DFT results

Task: estimate the DFT-PBEsol result for a (112̄0)-oriented trigonal GaAl₂P₂As surface in P3m1 (d_slab = 5.9 Å).
Answer: IP 5.50 eV